First-principles data

compound & symmetry & case & theory & remark & distance from the F atom to its nearest neighbour, W (charge +3) [Å] \\
\hline
tungsten oxide WO$_{3}$ & P2$_{1}$/c & interstitial fluorine atom & DD-RSH-CAM & the guest may have taken a host atom's site & 2.05 \\